Computed values

Task: estimate the HSE06 hybrid DFT result for CuO7Y4 (C2/m).
Answer: calculated Eg 3.63 eV

Q: What does r2SCAN meta-GGA give for AlAu2Mg6 (Immm)?
A: The calculated Eg is 0.00 eV.

Q: What does HSE06 hybrid DFT give for Br6Mg2Mn (P-31m)?
A: The calculated Eg is 5.01 eV.

Q: What does HSE06 hybrid DFT give for NH4Y(C2O4)(SO4)·H2O (P2_1/c)?
A: The calculated Eg is 5.23 eV.